Calculated properties

Within r2SCAN, NbC (niobium carbide) [P6_3/mmc, hexagonal] is found to have a formation energy of -0.62 eV atom⁻¹. In the lab, NbC (fcc, Fm-3m) shows a formation enthalpy of -139.8 kJ/mol, or -0.7245 eV/atom (298 K).

Cs2Sc4S5 [P-1, triclinic] (nonmagnetic calculation) was studied in r2SCAN+rVV10, where its formation energy equals -1.86 eV atom⁻¹.

Ag3V2O8 [P-1, triclinic] was studied in r2SCAN+U, where its formation energy equals -1.33 eV atom⁻¹.

Within vdW-DF-cx, ErCl2 (erbium dichloride) [P6_3/mmc, hexagonal] is found to have a formation energy of -2.15 eV atom⁻¹.

Within r2SCAN, Ca3Hf5C5O3 [R3m, rhombohedral] is found to have a formation energy of -1.73 eV atom⁻¹.

Na3TlLa4Se8 [R-3m] was studied in r2SCAN+rVV10, where its formation energy equals -1.91 eV atom⁻¹.

Within r2SCAN+rVV10, Li2Ca2MgSn2Te6 [R3m] is found to have a formation energy of -1.07 eV atom⁻¹.

SrMg5Zn12N12 [P-31m, trigonal] was studied in HSEsol, where its formation energy equals -0.28 eV atom⁻¹.